r2SCAN meta-GGA gives Mg_Mn in Mn2Al (I4/mmm, No. 139) (1 out of 18) a substitution energy of 1.89 eV.
HSE06 hybrid DFT gives a (001) slab of Co2Pt (~11 Å thick) a theoretical band gap of 0.00 eV.